cubic yttrium oxide, Cu-on-Y substitution, charge -1, spin 1/2, on the Y site with 6 O at a mean 2.28 Å, about C1 symmetry, nucleus: Y with 6 O at 2.24 to 2.37 Å, 4.06 Å from the atom with the most spin | r2SCAN on HSE06 geometries (remark: hardly checked against measurements for such a metal; the isotropic part lacks core polarization) | ⁸⁹Y isotropic hyperfine coupling constant -1.65 MHz | ⁸⁹Y uniaxial hyperfine constant (A∥ − a$_{iso}$)/2 -0.34 MHz